When Zr3Ga (No. 194) is calculated with HSE06, the K_0 is 104 GPa.
When SrGdO4 (No. 8) (in the SrLaO4 lattice) is calculated with PBEsol, the spin polarisation near the Fermi level is 99.76 % and the maximum spin magnetic moment on a single atom is 6.788 μ_B.
When K2YO6Cl (No. 225) is calculated with vdW-DF-cx (remark: without LO-TO splitting), the maximum zone-center phonon frequency (no LO-TO splitting) is 694 1/cm.
When Sr2CuZn (No. 160) (uniaxial strain ε = +2.4% along [11-20]) is calculated with PBEsol, the N(E) within ~0.2 eV of E_F is 0.670 states/eV per atom, the ⟨v_F⟩ is 4.926 10⁵ m/s, the strain energy is 1.427 meV per atom and the stress along the uniaxial loading direction (positive for tension) is 0.708 GPa.
We ran PBEsol+SOC on half-Heusler ErPdSb and found that its maximum spin magnetic moment on a single atom is 2.462 μ_B and its maximum magnitude of the site-projected orbital moment is 3.351 μ_B.
We ran r2SCAN on BaSrIn4O8 (No. 6) and found that its avg. distance from Ba to its 7 NNs is 2.745 Å and its avg. distance from Sr to its 7 NNs is 2.710 Å.
We ran PBEsol on GaAl3P3As (No. 6) and found that its VRH shear modulus G is 45.48 GPa, its modulus of elasticity (Hill average) is 115.2 GPa, its isotropic Poisson ratio (VRH) is 0.267, its theoretical Vickers hardness (H_v, empirical model) is 6.867 GPa and its longitudinal wave speed c_L in a polycrystal is 6.737 km/s.
We ran PBEsol on In4Bi2SbSe (No. 121) and found that its polycrystalline transverse sound velocity is 1.254 km/s and its Debye temperature from elastic wave velocities is 127.6 K.